Within RPBE on r2SCAN geometries, a Sn atom occupying a N lattice site (Sn$_\text{N}$) in N5 Ta4 in I4/m, tetragonal (the lowest of the inequivalent sites) (remark: not checked against measurements) is found to have an E$_{sol}$(Sn) vs. bulk Sn and N$_{2}$ of 6.57 eV. Within r2SCAN meta-GGA, a Zr atom occupying an Al lattice site (Zr$_\text{Al}$) in Al3 Ni2 in P$\bar{3}$m1, trigonal (the lowest of the inequivalent sites) (remark: not checked against measurements) is found to have a solution energy of Zr relative to bulk Zr and bulk Al of 1.21 eV.